Computed values

monoclinic Cd2Ca2P3 [No. 12]
functional: DD-RSH-CAM with spin-orbit coupling
theoretical band gap: 1.2 eV

Hf4N3 [R-3m], (01-18) surface
functional: r2SCAN
work function φ: 2.9 eV

LiYAg2Sb2 [P-3m1]
functional: r2SCAN
enthalpy of formation: -0.6 eV per atom

monoclinic Al3Fe7(1 0 0) surface [No. 12]
functional: r2SCAN
work function φ: 4.1 eV

tetragonal Hg2CuBSe4 [No. 82]
functional: HSE06 with spin-orbit coupling where it matters, at 300 K
valence-band DOS effective mass m_d* from HSE06: 0.45 mₑ

scheelite-type BaMoO4 [I41/a], (001) surface
functional: r2SCAN
remark: on (001), with the saddle 0.02 eV below the gas
energy barrier for dissociative chemisorption of H2O(g) with the chosen functional: 0.00 eV

rhombohedral magnesium orthophosphate [No. 166]
functional: HSE06
theoretical lowest direct bandgap: 6.95 eV

orthorhombic InYBa2Te5 [No. 36]
functional: r2SCAN
enthalpy of formation: -1.6 eV per atom